At the MS-PBEl level, a substitutional Nb impurity at the Zr site in trigonal Y3Zr2N4 (P-3m1, #164) (substituted fraction x = 1/8) (remark: doubtful: it includes the strain energy of another functional's geometry) shows a substitution energy of 1.62 eV.
At the HSE level, a substitutional As impurity at the S site in tetragonal AgCu2GaS4 (I-42m, #121) (substituted fraction x = 1/16) shows a substitution energy of 0.87 eV.
At the GGA-PBEsol level, a substitutional Al impurity at the Fe site in trigonal Ba3CaFe2O9 (P-3m1, #164) (substituted fraction x = 1/4) shows a substitution energy of -1.68 eV.
According to r²SCAN, the (0 1 0) face of rhombohedral CdGa4Bi4S (R3m, #160) (6.6 Å thick layer) has an ionization potential of 4.54 eV.
At the vdW-DF3-opt1 level, the (0 0 1) face of monoclinic Ti2V3C4 (C2/m, #12) (19.0 Å thick layer) shows a density of states within about 0.2 eV of the Fermi level of 0.583 states/eV per atom.
At the LDA level, Ca2Sr6NiPd (Amm2) shows a volume of 36.9 Å³/atom.
According to optB88-vdW, a substitutional Pd impurity at the Ti site in antiferrodistortive strontium titanium trioxide (substituted fraction x = 1/8) (remark: doubtful: it includes the strain energy of another functional's geometry) has a substitution energy of 8.77 eV.
According to HISS, the (10-10) face of trigonal Ga6P5As (P31m, #157) (17.4 Å thick layer) has an electron affinity of 3.62 eV.
According to HSE, triclinic In5SnSe6 (P-1, #2) (near pair) has a density of states within about 0.4 eV of the Fermi level of 0.059 states/eV per atom.
At the r²SCAN level, monoclinic NiCu2Al2 (Cm, #8) shows a shortest distance between two atoms of 2.481 Å.
At the r²SCAN level, the (110) surface of ScCoPtGa (F-43m) (6.5 Å film) (remark: doubtful) shows a work function of 4.02 eV.
At the GGA-PBEsol level, the (1 0 0) face of monoclinic Pt4CuGa (C2/m, #12) (11.0 Å thick layer) shows a work function of 5.66 eV.
According to r²SCAN+D3(BJ)-ATM, a neutral vacant Ir site (12-fold site) in hexagonal Laves phase MgIr2 (36-atom supercell, Ir-rich conditions) has a formation energy of 1.27 eV.
According to rev-vdW-DF2, monoclinic RuAg2SOF4 (Cm, #8) has a mean distance from S to its nearest neighbour of 2.191 Å.
At the r²SCAN+D3(BJ) level, a neutral native Hf interstitial in trigonal ordered Hf0.5Zr0.5S1.75Se0.25 (P3m1, #156) (48-atom host supercell) shows a largest shift of a host atom of 0.137 Å.
According to r²SCAN+SOC, a substitutional Pb impurity at the Al site (site 3 of 4) in rhombohedral Al4Hf2ZrC6 (R3m, #160) (substituted fraction x = 1/16) has a density of states within about 0.4 eV of the Fermi level of 0.108 states/eV per atom.
At the rVV10 level, Si substituting for Se (site 4 of 4) in NbSe2 (P-6m2) (1 in 24) shows a density of states within about 0.4 eV of the Fermi level of 0.754 states/eV per atom.
At the GGA-PBEsol level, a neutral vacant Ga site in cubic BaPtGa (P2_13, #198) (pure-element reservoirs, 24-atom supercell) shows a formation energy of 2.13 eV.
According to r²SCAN, orthorhombic Fe5BrO8 (Pmm2, #25) (dopants on mutually distant sites) has a largest spin moment on one atom of 4.005 μB.
According to GGA-PBEsol, the (0 1 0) face of monoclinic Hg2InSe (C2/m, #12) (10.2 Å thick layer) has an ionization potential of 4.57 eV.
At the r²SCAN+SOC level, a neutral Ge-on-Si antisite defect (site 4 of 7) in triclinic GeSi13 (P1, #1) (42-atom supercell, Ge-rich conditions) shows a formation energy of 0.04 eV.
At the LDA level, Cu substituting for Ni (5-fold site) in HfTi2Ni2Si3 (Pm) (1 in 8) shows a density of states within about 0.4 eV of the Fermi level of 0.824 states/eV per atom.
At the r²SCAN level, a substitutional F impurity at the N site in rhombohedral TiZrCN (R3m, #160) (substituted fraction x = 1/7) shows a lattice constant a of 3.180 Å, a lattice constant c of 15.58 Å, a mean distance from the doped site to its 6 nearest neighbours of 2.399 Å and a change in volume per atom of 1.225 %.
At the r²SCAN level, cubic ordered Na0.75Li0.25CaTlSn (P-43m, #215) shows a density of 5.826 g/cm³ and a lattice constant a of 7.581 Å.
At the r²SCAN+D3(BJ)-ATM level, MoVC2 (P-3m1) shows a volume of 9.8 Å³/atom.
According to r²SCAN, monoclinic V6Ga2CN (C2/m, #12) has a mean distance from C to its 6 nearest neighbours of 2.013 Å and a mean distance from N to its 6 nearest neighbours of 1.994 Å.
At the mTASK level, the (1 0 1) face of tetragonal AuAlS2 (P4_2/m, #84) (8.3 Å thick layer) shows an electron affinity of 2.83 eV.
At the r²SCAN+rVV10 level, a sheet of Sn5Ge3O8 (Pmm2) (1 layer) shows a calculated band gap of 1.47 eV.
According to r²SCAN+SOC, a neutral interstitial Ar atom in hexagonal La2PtPdP2 (P-6m2, #187) (pure-element reservoirs, 24-atom supercell) (remark: doubtful: it includes the strain energy of another functional's geometry) has a formation energy of 5.63 eV.
According to AM05, a substitutional Re impurity at the Cd site in ilmenite cadmium metastannate (substituted fraction x = 1/8) (remark: doubtful: the moment doesn't fit the electron count, so bands are partly filled on this k-mesh) has a calculated widest gap near the Fermi level of 1.045 eV and a calculated gap between filled and empty levels of 0.000 eV. Measurements on undoped CdSnO3 (ilmenite, R-3) find a band gap of 3.07 eV.
According to M06-SX, triclinic ordered Ta0.5Nb0.5P2 (P-1, #2) (remark: doubtful: it includes the strain energy of another functional's geometry) has an energy of mixing from NbP2 and TaP2 in the C2/m structure of -0.340 meV/atom.
According to HSE, the (11-20) face of rhombohedral Ti2CAs (R-3m, #166) (9.5 Å thick layer) (remark: doubtful: it includes the strain energy of another functional's geometry) has a surface energy of 1.95 J/m2.